Task: estimate the r2SCAN+U shifted to the HSE06 gap result for Cs3Mn3V4O16 (space group P-1).
Answer: refractive index at long wavelengths 1.93, electronic permittivity 3.71, refractive index at 589 nm 1.99, birefringence at long wavelengths 0.131, birefringence at 589 nm 0.151 and onset of direct absorption at 1 per μm 2.92 eV

Task: estimate the DFT-r2SCAN result for CaLaPtCu (space group Amm2).
Answer: states at Fermi level with spin-orbit coupling 0.69 per eV per atom and cohesive energy with spin-orbit coupling 4.41 eV/atom

Q: What does DFT-HSE06 give for C8H8N2O2S4Zn (space group P-1)?
A: The theoretical least direct gap is 3.90 eV and the theoretical band gap with spin-orbit coupling is 3.85 eV.

Task: estimate the DFT-r2SCAN result for BaYPdS3 (space group Cmcm).
Answer: states at the Fermi level 0.61 per eV per atom

Task: estimate the DFT-r2SCAN result for BaMg$_4$Zn$_9$ (space group I4/mcm).
Answer: field gradient Vzz (Ba) -1.83 ×10²¹ V/m², field gradient's asymmetry (Ba) 0.00, quadrupole coupling size (Ba) 10.5 MHz, highest NQR line (Ba) 5.24 MHz, field gradient Vzz (Mg) -0.73 ×10²¹ V/m² and field gradient's asymmetry (Mg) 0.20

Q: What does DFT-r2SCAN give for ErCoSi (space group Pnma)?
A: The formation energy is -0.72 eV/atom.

Task: estimate the DFT-r2SCAN result for Hf$_2$Ni$_3$Cu$_2$ (space group C2/m).
Answer: states at Fermi level with spin-orbit coupling 0.70 per eV per atom and cohesive energy with spin-orbit coupling 5.10 eV/atom

Task: estimate the r2SCAN+U+rVV10 result for CsHgVCl6 (space group C2).
Answer: net magnetic moment 0.00 μB/atom

Task: estimate the r2SCAN+U result for K2TiF5 (space group Pnma).
Answer: mean electron effective mass 24.00 m_e

Task: estimate the DFT-r2SCAN result for Ra$_3$Tc$_2$O$_8$ (space group R$\bar{3}$m).
Answer: electron density of states mass 3.3 m_e, effective density of conduction states at 300 K 1.5e+20 per cm³, distance to the next conduction band of its spin 0.04 eV, hole mass 9.2 m_e, hole density of states mass 12 m_e and effective density of valence states at 300 K 9.8e+20 per cm³

Task: estimate the r2SCAN+rVV10 result for CuTcBr$_6$ (space group C2/m).
Answer: formation energy -0.48 eV/atom

Task: estimate the DFT-r2SCAN result for Li$_2$CaCdSb$_2$ (space group Pmc2$_1$).
Answer: hole mass (along a) 0.16 m_e, hole mass (along c) 0.72 m_e and hole mass (along b) 4.4 m_e

Q: What does DFT-r2SCAN give for ZrPdAs$_2$ (space group P4/nmm)?
A: The colour CIELAB (L*) is 80, the colour CIELAB (a*) is 3, the colour CIELAB (b*) is -1 and the colour CIELAB (C*) is 3.

Task: estimate the r2SCAN+rVV10 result for C$_{26}$H$_{34}$N$_2$O$_4$S$_4$ (space group P$\bar{1}$).
Answer: electrons per atom (filled shells, N 2p) 3.2, band centre from the valence band top (filled shells, N 2p) -4.81 eV, electrons per atom (filled shells, S 3p) 3.8 and band centre from the valence band top (filled shells, S 3p) -3.21 eV

Task: estimate the DFT-r2SCAN result for CaZnF4 (space group I41/a).
Answer: elastic constant (C11) 132 GPa, elastic constant (C12) 64.6 GPa, elastic constant (C13) 47.0 GPa, elastic constant (C33) 122 GPa, elastic constant (C44) 23.7 GPa and elastic constant (C66) 9.7 GPa

Q: What does DFT-r2SCAN give for SrPtAl$_3$ (space group Pnma)?
A: The wavelength (dip in reflectance) is 440 nm and the reflectance (dip in reflectance) is 47 %.

Task: estimate the DFT-r2SCAN result for La$_2$Pt$_3$AgAl$_4$ (space group P$\bar{4}$m2).
Answer: volume 19.9 Å³/atom

Task: estimate the DFT-r2SCAN result for Ti3NiGa2 (space group P4/mmm).
Answer: colour CIELAB (L*) 76, colour CIELAB (a*) -1, colour CIELAB (b*) -1 and colour CIELAB (C*) 1

Q: What does r2SCAN+rVV10 give for Ba$_6$AgTe$_2$I$_3$ (space group C2/m)?
A: The electrons per atom (filled shells, Te 5p) is 5.4, the band centre from the Fermi level (filled shells, Te 5p) is -3.43 eV, the electrons per atom (filled shells, I 5p) is 5.7 and the band centre from the Fermi level (filled shells, I 5p) is -5.41 eV.

Task: estimate the r2SCAN+rVV10 result for In₃Se₈UY₃ (space group No. 166).
Answer: hole mass (in the ab plane) 0.54 m_e and hole mass (along c) 0.19 m_e

Q: What does r2SCAN+U give for CaTi$_2$O$_4$ (space group I4$_1$/a)?
A: The electrons per atom (filled shells, Ti 3d) is 2.1, the band centre from the valence band top (filled shells, Ti 3d) is -3.21 eV, the electrons per atom (filled shells, O 2p) is 5.1 and the band centre from the valence band top (filled shells, O 2p) is -4.69 eV.

Task: estimate the DFT-r2SCAN result for NiBi$_2$ (space group C2/m).
Answer: elastic constant (C46) -5.4 GPa

Task: estimate the DFT-r2SCAN result for Sr3Ca2Au (space group Immm).
Answer: field gradient Vzz (Ca) 0.74 ×10²¹ V/m², field gradient's asymmetry (Ca) 0.45, quadrupole coupling size (Ca) 0.729 MHz and highest NQR line (Ca) 0.153 MHz

Q: What does r2SCAN+rVV10 shifted to the HSE06 gap give for Tl$_4$GeSe$_4$ (space group C2/c)?
A: The refractive index at long wavelengths is 3.13, the electronic permittivity is 9.83, the refractive index at 589 nm is 4.07, the birefringence at long wavelengths is 0.137, the birefringence at 589 nm is 0.471 and the onset of direct absorption at 1 per μm is 1.93 eV.

Q: What does r2SCAN+rVV10 give for C12H14O6 (space group P21/c)?
A: The electron density of states mass is 8.6 m_e, the effective density of conduction states at 300 K is 6.3e+20 per cm³, the distance to the next conduction band is 0.00 eV, the hole density of states mass is 21 m_e, the effective density of valence states at 300 K is 2.4e+21 per cm³ and the distance to the next valence band is 0.00 eV.

Task: estimate the DFT-r2SCAN result for RbIrPbH$_6$ (space group P3m1).
Answer: electrons per atom (filled shells, Pb 6p) 1.7, band centre from the valence band top (filled shells, Pb 6p) -2.88 eV, electrons per atom (filled shells, H 1s) 1.2 and band centre from the valence band top (filled shells, H 1s) -3.19 eV

Task: estimate the r2SCAN+rVV10 shifted to the HSE06 gap result for C$_8$H$_{16}$CuF$_6$N$_4$O$_4$V (space group P2/c).
Answer: onset of direct absorption at 1 per μm 4.11 eV, theoretical onset above band gap 0.82 eV, onset of direct absorption at 10 per μm 4.16 eV, direct absorption at 589 nm 0.00 per μm and efficiency of an ideal solar cell 0.5 μm thick by direct absorption 0.1 %

Q: What does DFT-r2SCAN give for Hf$_2$Co$_2$Ni$_5$ (space group C2/m)?
A: The states at Fermi level with spin-orbit coupling is 0.65 per eV per atom and the cohesive energy with spin-orbit coupling is 5.27 eV/atom.

Q: What does DFT-r2SCAN give for SrNiPt (space group P-6m2)?
A: The net magnetic moment is 0.00 μB/atom.

Q: What does DFT-r2SCAN give for Y$_2$Pd$_5$Au (space group Pbam)?
A: The mean Bader charge (Y) is 1.74 e, the mean Bader charge (Pd) is -0.56 e and the mean Bader charge (Au) is -0.69 e.

Task: estimate the DFT-r2SCAN result for CdFePa$_2$O$_8$ (space group I$\bar{4}$).
Answer: mean Bader basin volume (Cd) 14.5 Å³, mean Bader basin volume (Fe) 8.3 Å³, mean Bader basin volume (Pa) 14.9 Å³ and mean Bader basin volume (O) 12.6 Å³

Q: What does r2SCAN shifted to the HSE06 gap+SOC give for AgBiPtS$_3$ (space group P2$_1$2$_1$2$_1$)?
A: The theoretical onset above band gap is 0.10 eV, the onset of direct absorption at 10 per μm is 1.80 eV, the direct absorption at 589 nm is 23 per μm and the efficiency of an ideal solar cell 0.5 μm thick by direct absorption is 30.2 %.